Computed values

When Er-doped tetragonal (P42/nmc) HfO$_2$ with Er on 6.25% of cation sites and compensating vacancies on 1.56% of O sites (epitaxially strained to the (111) plane of the polar phase at +2% biaxial strain, in its own lowest-energy orientation, single Hf$_{30}$Er$_2$O$_{63}$ SQS) is calculated with DFT-LDA (remark: not checked against measurements; the tetragonal cell is distorted, and is tetragonal only on average), the shortest axis of the pseudocubic unit cell is 5.045 angstrom, the middle pseudocubic lattice parameter is 5.062 angstrom and the long-axis lattice parameter of the pseudocubic cell is 5.141 angstrom.
We ran r2SCAN meta-GGA on an O atom (bonded to 3 In and 1 Ga; 3.85 Å from the defect) at an O vacancy holding two H (charge +2; as one H on metal and a hydroxyl; the missing O was bonded to 4 In; nearest metals In at 2.1 Å, In at 2.2 Å, In at 2.3 Å, In at 2.6 Å and In at 3.6 Å) in amorphous In-Ga oxide (In:Ga = 2:1) (remark: not checked against measurements; a learned potential made the glass; without the cell's charged background, about 0.2 eV higher per unit of positive charge; with the core hole its sign may differ) and found that its O 1s BE shift (initial state only) vs. mean O BE of the defect-free film is 0.62 eV and its change in the atom's initial-state O 1s binding energy on introducing the defect is 0.05 eV.
We ran rev-vdW-DF2 on the reaction Ni(PF3)2* → Ni(PF3)* + PF3* on Ni/Si-terminated NiSi(111) and found that its TS Ni···P distance (bond cleavage) is 2.54 angstrom, its magnitude of the imaginary frequency at the transition state in the rigid-slab approximation is 50 1/cm, its net atomic Bader charges summed over the adsorbate in the transition state is -0.30 e and its ΔE$_{ZPE}$‡ for the forward reaction is -0.03 eV.
When a Ga atom (bonded to 4 O; 2.82 Å from the defect) at an O vacancy holding one H (charge +1; as H on metal; the missing O was bonded to 1 In, 1 Ga and 1 Zn; nearest metals Zn at 1.8 Å, In at 2.0 Å, Ga at 2.8 Å, Zn at 3.0 Å and Zn at 3.3 Å) in a-InGaZnO$_4$ at a low density of 5.24 g/cm³ is calculated with r2SCAN meta-GGA (remark: not checked against measurements; a learned potential made the glass; the structure isn't a minimum in HSE06; without the cell's charged background, about 0.2 eV higher per unit of positive charge; with the core hole its sign may differ), the Ga 1s BE shift (initial state only) vs. mean Ga BE of the defect-free film is 0.67 eV and the change in the atom's initial-state Ga 1s binding energy on introducing the defect is 0.57 eV.
When the surface dissociation step SiClF$_2$* + * → SiF$_2$* + Cl* on Co/Si-terminated CoSi$_2$(110) is calculated with rev-vdW-DF2 (remark: not checked against measurements), the reaction energy relative to isolated adsorbed species, without coadsorbate interactions is 0.09 eV.
When the gas-phase dissociation GeEtCl3⁻ → GeEtCl2 + Cl⁻ is calculated with ωB97M-V//ωB97X-D3(BJ) (remark: not checked against measurements), the E$_{diss}$ at 0 K is 1.68 eV.
We ran HSE06 hybrid DFT on the complex formed by hydrogen at an interstitial site and nitrogen at an interstitial site in monoclinic HfO$_2$ (lowest-energy configuration for each charge state) (remark: the pair may not be bound; the supercell may bias an open shell's anisotropy; not checked against measurements) and found that its ∂E^f/∂ε$_{biax}$, (001) plane, tensile ε > 0, q = +3, E$_F$ = VBM is -100 meV/% and its dE^f/dε under [100] uniaxial tension, charge state +3, E$_F$ = E$_V$ is 14 meV/%.
We ran r2SCAN meta-GGA on a Hf atom (bonded to 7 O at 2.05 to 2.30 Å; 3.6 Å into the amorphous HfO2 from the electrode's outer plane) in a stack of TaN(001)/a-HfO$_2$/TaN(001) stack (remark: one small model of the interface) and found that its hafnium net charge from Bader partitioning of the ground-state density is 2.73 e.